Calculated properties

formula & symmetry & case & method & remark & substitutional energy [eV] \\
\hline
orthorhombic lithium metasilicate & No. 36 & Al substitutional on Si (Al$_\text{Si}$), 1 out of 6 & LDA & doubtful: it includes the strain energy of another functional's geometry & 2.7 \\
Ca2Pd3Al4Ge & P-4m2 & Sr substituting for Ca, 1 in 8 & HSE & - & 0.1 \\
enargite Cu$_3$AsS$_4$ & - & Fe substitutional on Cu (Fe$_\text{Cu}$) (site 1 of 2), 1 out of 12 & r²SCAN & - & 0.2 \\
rhombohedral Zr$_2$GaC & No. 160 & Li substitutional on Ga (Li$_\text{Ga}$), 1 out of 7 & r2SCAN+SOC & - & 1.8 \\
B20 NiSi & P213 & Mg substituting for Si, 1 in 16 & MS-PBEl & doubtful: it includes the strain energy of another functional's geometry & -0.7 \\
Cd7Se3Te4 & P1 & Br substituting for Te (site 2 of 4), 1 in 8 & HSE & doubtful: it includes the strain energy of another functional's geometry & 0.7 \\
hexagonal NbAu$_2$ & No. 191 & Ni substitutional on Au (Ni$_\text{Au}$), 1 out of 18 & PET-OMat-S (machine-learned potential) & - & -0.1 \\
hexagonal tungsten disilicide & - & Y substitutional on W (Y$_\text{W}$), 1 out of 9 & r²SCAN & - & 1.4 \\
tetragonal AgGa$_6$ & No. 123 & Al substitutional on Ga (Al$_\text{Ga}$) (12-fold site), 1 out of 24 & GGA-PBEsol & - & -0.1 \\
trigonal CrRhAs & No. 157 & vanadium substitutional on Cr, 1 out of 9 & SevenNet-0 (machine-learned potential) & not the ground state & -0.4 \\
rhombohedral silver arsenate & No. 161 & P substitutional on O (P$_\text{O}$) (1-fold site), 1 out of 16 & MACE-MPA-0 (machine-learned potential) & - & 1.5 \\
hexagonal BaRh$_6$Si$_4$ & No. 187 & Pb substitutional on Si (Pb$_\text{Si}$) (9-fold site), 1 out of 12 & BEEF-vdW & doubtful: it includes the strain energy of another functional's geometry & 3.6 \\
chalcopyrite AgAlSe2 & I-42d & Ga substituting for Ag, 1 in 8 & r²SCAN & - & 1.0 \\
α-bismuth telluride & - & Sb substitutional on Te (Sb$_\text{Te}$) (3-fold site), 1 out of 21 & r2SCAN+D3(BJ) & - & 1.1 \\
Mg4Zn4S5Se3 & P3m1 & Cu substituting for Zn (site 4 of 4), 1 in 12 & r2SCAN+rVV10 & doubtful: it includes the strain energy of another functional's geometry & 1.8 \\
Ni2In3 & P-3m1 & Ti substituting for Ni, 1 in 12 & SevenNet-0 (machine-learned potential) & - & 0.3 \\